Computed values

Task: estimate the HSE06-D3(BJ)//r2SCAN+rVV10 result for the reaction N-H* + HfCp(NMe2)3 → N-Hf(C5H5)(NMe2)2* + HNMe2 (HfCp(NMe2)3 = (cyclopentadienyl)tris(dimethylamido)hafnium) on Si-H/NH-terminated β-Si3N4(0001) (6.0 and 6.0 nm⁻², respectively) (1.50 nm² cell) (remark: not checked against measurements; the gaseous product is hardly bound there).
Answer: ΔE_rxn (separated reactants → adsorbed products) 0.25 eV

Q: What does rev-vdW-DF2//r2SCAN+rVV10 give for the reaction O-[C3H9Si]* + Cu(dmap)2 → O-Cu(dmap)* + [C3H9Si]dmap (Cu(dmap)2 = bis(1-dimethylamino-2-propoxo)copper) at a full inhibitor layer of (dimethylamino)trimethylsilane (bound by SiMe3(NMe2) + H* → SiC3H9* + C2H7N; 2.8 per nm²) on amorphous SiO2 with 4.1 OH per nm² (1.45 nm² cell) (remark: not checked against measurements; one patch of a glass that a learned potential made; the slab has a lower form)?
A: The ΔE_rxn (separated reactants → adsorbed products) is 0.11 eV and the overall reaction energy, separated reactants to separated products is 0.15 eV.

Task: estimate the ωB97M-V//r2SCAN+rVV10 result for the reaction O-[C4H11Si]* + MoO2Cl2 → O-MoOCl2(O[C4H11Si])* at a full inhibitor layer of butylsilane (bound by SiH3(nBu) + H* → SiC4H11* + H2; 2.7 per nm²) on amorphous Al2O3 with 7.2 OH per nm² (1.11 nm² cell) (remark: not checked against measurements; one patch of a glass that a learned potential made; the slab has a lower form).
Answer: ΔE_rxn (separated reactants → adsorbed products) -0.98 eV

Q: What does rev-vdW-DF2//r2SCAN+rVV10 give for the reaction Mo(cht)(CO)2* + H2 → MoH(cht)(CO)2* + H* (with that H on an atom that held the fragment, with further changes of bonds) on amorphous HfO2 with 6.7 OH/nm² after Mo(cht)(CO)3 → Mo(cht)(CO)2* + CO (1.19 nm² cell) (remark: not checked against measurements; one patch of a glass that a learned potential made; other bonds change too; the precursor's own reaction is doubtful; the reference surface relaxed to a lower form; the surface rearranged as it relaxed)?
A: The ΔE_rxn (separated reactants → adsorbed products) is 0.34 eV.